{"formula": "CoPtSi", "sg": "No. 216", "xc": "MACE-MPA-0 (machine-learned potential)", "remark": "without LO-TO splitting", "top optical phonon [cm-1]": 329}
{"formula": "BaAu3Si", "sg": "No. 146", "case": "neutral silicon vacancy (V_Si), 35-atom cell", "xc": "r2SCAN meta-GGA", "density of states within about 0.4 eV of the Fermi level [states/eV per atom]": 0.299}
{"formula": "Ba2CaF6", "sg": "Immm", "case": "(010) surface, 5.9 Å film", "xc": "HSE06 hybrid DFT", "computed smallest direct gap [eV]": 7.476}
{"formula": "2H-tantalum(IV) selenide", "case": "substitutional scandium on the tantalum site (Sc_Ta), 1 in 8", "xc": "HSE06+D3(BJ)", "substitution energy [eV]": -1.3}
{"formula": "Y2Cr2C3", "sg": "No. 12", "case": "substitutional nitrogen on the carbon site (N_C) (3-fold site), 1 in 12", "xc": "r2SCAN meta-GGA", "lattice constant a [Å]": 10.39, "lattice constant b [Å]": 3.360, "lattice constant c [Å]": 5.541, "mean distance from the doped site to its 3 nearest neighbours [Å]": 1.971, "change in volume per atom [%]": -0.598}
{"formula": "TiCr2S6", "sg": "No. 12", "xc": "r²SCAN+rVV10", "remark": "doubtful: it includes the strain energy of another functional's geometry", "energy of formation [eV/atom]": -1.1}
{"formula": "V3Se4(110) slab", "sg": "No. 12", "case": "6.4 Å film", "xc": "GGA-PBEsol", "remark": "not the ground state", "work function [eV]": 4.7}
{"formula": "AuZnGe(110) slab", "sg": "No. 216", "case": "10.7 Å film", "xc": "DFT-LDA", "remark": "doubtful: it includes the strain energy of another functional's geometry", "surface energy [J/m2]": 0.9}
{"formula": "Sn3Pt2S10", "sg": "No. 12", "case": "free-standing 2D crystal, 2 layers", "xc": "r²SCAN+rVV10", "cleavage energy [J/m2]": 0.3}
{"formula": "Pt3Ag7(110) slab", "sg": "No. 25", "case": "9.2 Å film", "xc": "r2SCAN meta-GGA", "remark": "doubtful", "density of states within about 0.2 eV of the Fermi level [states/eV per atom]": 0.464}
{"formula": "Li2BaSiTe4", "sg": "No. 121", "xc": "SOGGA", "hole mass (harmonic mean over directions) [m_e]": 0.505}
{"formula": "NaTiAlTaO6", "sg": "No. 146", "xc": "PBEsol+SOC", "largest spin moment on one atom [μB]": 0.546, "largest orbital moment on one atom, in size [μB]": 0.009, "energy of mixing from NaAl2TaO6 and NaTi2TaO6 in the R-3 structure [meV/atom]": 20.42}